## pristine am-InGaZnO4 surface, surface O atom (bonded to Ga, Zn and In; 2.1 Å below the surface's top heavy atom)
r²SCAN+rVV10 results
remark: one small patch, and a learned potential made the glass
O-Ga bond distance: 1.83 Å
O-Zn bond distance: 1.90 Å
O-In bond distance: 2.16 Å